compound; system; theory; remark; formation energy relative to monoclinic P21/c bulk and gas-phase H2O at 0 K [meV per cation]
isolated slab with 8 metal-atom layers built from bulk non-polar Pbcn ZrO2 in the (011) orientation; indices for (a, b, c) = (5.0, 5.6, 5.2) Å, 3 H2O(ads) per 38 Å² on each side; PBEsol on r²SCAN+rVV10 geometries; "not checked against measurements; the Pbcn crystal isn't quite a minimum"; 98.1
freestanding (110)-oriented monoclinic HfO2 (P21/c) thin film with a thickness of 8 cation layers; 4 H2O adsorbed on each surface per 38 Å² cell; one-shot HSE06 on r²SCAN+rVV10 orbitals and geometries; not checked against measurements; -138.5
a free-standing (111) film of 3 cation layers cut from monoclinic (P21/c) Hf0.5Zr0.5O2; Hf and Zr in alternate planes, with 4 H2O taken up on each face per 49 Å² cell; one-shot HSE06 on r²SCAN+rVV10 orbitals and geometries; not checked against measurements; -38.0